Task: estimate the r²SCAN result for PdPtGa$_{2}$ (P2$_{1}$).
Answer: mean ε2 over 800–2500 nm (interband only, no Drude term) 29